DFT-HSE06 run on beta-brass (CuZn) (Pm-3m), r2SCAN structure finished: average Fermi velocity = 16.6 ×10⁵ m/s
RPBE//rev-vdW-DF2 run on NH₂N on Rh(211) (remark: the same calculation in rev-vdW-DF2 missed its lab check) finished: E_f (vs. NH₃(g), H₂(g)) = 1.62 eV
ωB97M-V//r²SCAN+rVV10 run on chlorine-terminated Si(001)-2×1 surface, reaction SiH4(g) + Cl* → H* + SiH3Cl(g) (exchange with a surface group; the two bonds swap partners) at a surface Si atom, surface supercell of 2.36 nm² (remark: not checked against measurements; includes a rearrangement after desorption) finished: overall reaction barrier, maximum energy rise from any state to a subsequent state, including product desorption = 1.65 eV
HSE06 on r²SCAN geometries run on amorphous 10:1:1 indium-gallium-zinc oxide, O atom (bonded to 3 In; 3.36 Å from the defect) at an O vacancy (charge +2; the missing O was bonded to 2 In and 1 Zn; nearest metals In at 2.1 Å, Zn at 2.2 Å, In at 2.6 Å, In at 3.3 Å and In at 3.4 Å) (remark: such values missed their lab check; a learned potential made the glass) finished: NQCC C_Q for ¹⁷O = -3.52 MHz
DFT-HSE06 run on wurtzite zinc monoxide (P6₃mc), Sn-on-Zn substitution, charge +1, spin 1/2, about C3v symmetry, nucleus: O with 4 Zn at 1.95 to 1.97 Å, 4.99 Å from the atom with the most spin, mean of 3 alike (remark: probably depends on the cell's size) finished: smallest-magnitude principal value of the ¹⁷O hyperfine tensor = -11.6 MHz, ¹⁷O principal hyperfine coupling constant (middle by magnitude) = -11.6 MHz, ¹⁷O principal hyperfine coupling constant (largest in magnitude) = -13.2 MHz, core correction A1c to the ¹⁷O Fermi-contact hyperfine coupling = 0.18 MHz
r²SCAN with HSE06 band edges + a polaron self-interaction correction run on tetragonal perovskite barium metatitanate, La-on-Ti substitution, growth conditions chosen to minimise the dopant's formation energy, chemical potentials of -7.53 eV (La) and -8.88 eV (Ti) referenced to the elements (remark: the perfect host is probably unstable at 0 K; not checked against measurements) finished: formation energy at the VBM for charge state 0 = 2.73 eV
DFT-PBEsol run on Al-doped rutile TiO₂ with 2 Al replacing Ti and 1 O vacancy per 8 formula units, min-energy config. found, (110) film, 50% of full strain to MoO₂ lattice, SG Cm, ideal rutile axes, a ≤ b (remark: not checked against measurements; the cell is polar, so this may be a frozen ferroelectric's response; undoped rutile TiO2 comes out much too soft; includes local shifts around the defects) finished: polarization P from ionic displacements and formal charges = 10.7 μC/cm²
r²SCAN+rVV10 run on K adatom on freestanding monolayer 1T-HfS₂ (remark: depends on the cell's size; not checked against measurements) finished: uncharged-defect formation energy (μ_K from bulk bcc K) = -1.96 eV
CCSD(T)//PBE0-D3(BJ) run on the gas-phase reaction IrI3 + NH3 → IrI2(NH2) + HI (remark: not checked against measurements; a ground state's spin is unsure; the program warned about an electronic state) finished: reaction enthalpy at 298 K = -9.0 kJ/mol
DFT-HSE06 run on corundum (aluminum(III) oxide), interstitial Pd atom (remark: a lower state may be missing; this method missed its lab check on levels) finished: ZPL energy for hole capture by the 0 charge state = 4.18 eV, relaxation energy for hole capture in charge state 0 = 1.82 eV, mean energy of the phonons coupled to hole capture by a centre of charge 0 = 64 meV, HR factor S, lower limit (h⁺ capture, charge state 0) = 28.3, classical nonradiative hole-trapping barrier (defect charge 0 before capture) = 0.77 eV, Eem (radiative h⁺ capture, initial charge 0) = 2.36 eV
PBE0-D3(BJ)//ωB97X-D3(BJ) run on gas-phase dissociative ionization e⁻ + MoO(OEt) → Mo(OEt)⁺ + O + 2 e⁻ (remark: not checked against measurements) finished: Eth (thermochemical, 0 K) = 13.56 eV
PBE0-D3(BJ) run on gaseous AuMe3(thf), thf: tetrahydrofuran finished: shortest Au-C bond length (center to ligand) = 2.007 Å, longest Au–C distance from central atom to ligand = 2.102 Å, r(Au-O) between the central atom and the ligand = 2.222 Å, IAO partial charge of the central Au atom = 0.96 e, net Bader charge on the Au center = 0.51 e
DFT-r2SCAN run on Al3Sc (Pm-3m), free-standing 0.71 nm thick (111) film, 3 atomic layers, 300 K, current along [10-1] (remark: not checked against measurements; very sensitive to the Fermi level) finished: ballistic conductance per unit width for a Fermi level shift of -0.2 eV = 4.48 G₀/nm, ballistic conductance per unit width for a Fermi level shift of -0.1 eV = 2.52 G₀/nm, ballistic conductance per unit width for a Fermi level shift of +0.1 eV = 4.41 G₀/nm, ballistic conductance per unit width for a Fermi level shift of +0.2 eV = 5.38 G₀/nm
DFT-HSE06 run on rutile SnO2 (P42/mnm), Mg on Sn's site, charge 0, spin 1, about C2v symmetry, nucleus: O with 2 Sn at 2.15 to 2.18 Å and 1 Mg at 2.22 Å, with the most spin, mean of 2 alike finished: ¹⁷O isotropic hyperfine coupling constant = -25.4 MHz, uniaxial hyperfine constant b of the oxygen-17 nucleus (A∥ = a + 2b) = -66.3 MHz, ¹⁷O quadrupolar coupling constant CQ = -14.1 MHz, η = 0.38, Voronoi spin population of the atom = 0.912 electrons, Ns↑ − Ns↓ in the atom's PAW sphere = 0.013 electrons
r²SCAN-D4/SMD//B3LYP-D4 with 12 explicit outer waters run on complexation equilibrium [Ag(H₂O)₄]⁺ + CN⁻ ⇄ [Ag(CN)(H₂O)] + 3 H₂O in water, ligand, in any protonation state: cyanide (remark: the same calculation in ωB97M-V/SMD missed its lab check; the method's mean absolute error on like measurements is 1.9 log units) finished: binding constant expressed as log10 K at 25 °C = 14.1
scalar-relativistic ωB97M-V run on Cl–Ni pair (neutral atoms, isolated), pair energy minus the sum of the isolated-atom energies, lowest state found (remark: not checked against measurements) finished: energy relative to the separated atoms at R = 1.1 Å = 35.68 eV, energy relative to the separated atoms at R = 1.2 Å = 21.57 eV, energy relative to the separated atoms at R = 1.3 Å = 12.27 eV, energy relative to the separated atoms at R = 1.4 Å = 6.126 eV, energy relative to the separated atoms at R = 1.5 Å = 2.104 eV, energy relative to the separated atoms at R = 1.6 Å = -0.476 eV
DFT-HSE06 run on monoclinic zirconium(IV) oxide (P2₁/c), W-on-Zr substitution, ground-state configuration in each charge state (remark: not checked against measurements) finished: ε(2+/+) − Ev = 2.96 eV, d(ET − EV)/dp, +2/+1 level = -1 meV/GPa, d(EC − ET)/dp, +2/+1 level = -3 meV/GPa
DFT-r2SCAN run on N(Si)2 dangling-bond defect near the Si(001)/Si₃N₄ interface, 1.6 Å into the amorphous Si3N4 from interface 1, total charge +1, reaction: among the atoms of N-H + H on an anion, a step that breaks Si-Si, N-H and N-H and forms Si-N, Si-H and N-H (remark: one path at one site in one model; a more direct path may be much lower; more than one step, with one saddle converged; not checked against measurements) finished: forward activation energy = 3.58 eV, reverse activation energy = 4.16 eV
PBEsol on HSE06 geometries run on 4H-carborundum (P6₃mc), antisite Si on the C sublattice, 4H polytype, charge +1, spin 1/2, on the quasi-cubic site of C, about C1 symmetry, nucleus: Si with 3 C at 1.85 to 1.88 Å and 1 Si at 2.20 Å, 2.2 Å from the atom with the most spin (remark: the isotropic part lacks core polarization) finished: isotropic ²⁹Si hyperfine parameter A_iso = -3.48 MHz, b(²⁹Si) (A∥ = a + 2b) = -11.0 MHz
HISS run on N(Si)2 dangling-bond defect near the Si(001)/Si₂N₂O interface, 0.9 Å into the amorphous Si2N2O from interface 1, total charge +1, reaction: N-H + H in a bond of the channel → bare N + H2 (remark: one path at one site in one model; the atom ends bonded to another, not bare; an end point may not be fully relaxed; the path dips below its start; not checked against measurements) finished: reaction energy = 0.64 eV
r²SCAN+rVV10 run on perovskite BaTiO3 with 1 Zr for Ti in 8 formula units, stress-free, space group R3m (remark: not checked against measurements) finished: computed VBM–CBM gap = 2.88 eV
rev-vdW-DF2 run on β-Si₃N₄(0001) surface terminated with 6.0 NH₂ and 6.0 NH per nm², band of the Si-I stretch of I bonded to Si (mixed with the skeletal bend at SiH2 bonded to I and N; one mode per cell) at the reacting site after the step N-H* + SiH2I2 → N-SiH2I* + HI, simulation cell of 1.5 nm² (remark: such values missed their lab check in r2SCAN+rVV10; the product may have lower forms; less sure, as it couples to atoms that were held) finished: harm. freq. = 327 cm^-1
RPBE on r²SCAN+rVV10 geometries run on one Mo atom on free-standing pristine monolayer 1H-MoS₂, at 4% biaxial tension (remark: the same calculation in r2SCAN+rVV10 missed its lab check) finished: adsorption energy at the most stable site, relative to the isolated atom (positive = bound) = 2.68 eV
r²SCAN ΔSCF run on amorphous 1:3:2 indium-gallium-zinc oxide, O atom (of a hydroxyl; neighbours Zn at 2.04 Å (which has 4 O), In at 2.13 Å (5 O), Zn at 2.36 Å (5 O); H at 0.971 Å; 0.97 Å from the defect) at interstitial H (charge +1; as a hydroxyl; nearest metals Zn at 2.4 Å, Zn at 2.5 Å, In at 2.6 Å, Zn at 2.7 Å and Zn at 3.0 Å) (remark: a learned potential made the glass; without the cell's charged background, about 0.2 eV higher per unit of positive charge) finished: O 1s core-level binding energy shift relative to the O average in the defect-free film = 1.26 eV